Calculated properties

NiAuGa4 in P4/mmm, tetragonal / r²SCAN / heat of formation -0.29 eV atom⁻¹
Sc4RhPd2 in R-3m, rhombohedral / r²SCAN / closest Sc–Pd contact distance 2.78 Å / closest Sc–Rh contact distance 2.81 Å
YHfNi2As2 in P63/mmc, hexagonal / r²SCAN / theoretical E_gap with SO coupling 0.00 eV
Sr3PtZn3 in C2/m, monoclinic / r²SCAN / 5d orbital population per Pt atom (occupied states) 9.5 / DOS-weighted average of E − E_F over occupied Pt 5d states -3.09 eV / 3d orbital population per Zn atom (occupied states) 10 / DOS-weighted average of E − E_F over occupied Zn 3d states -7.36 eV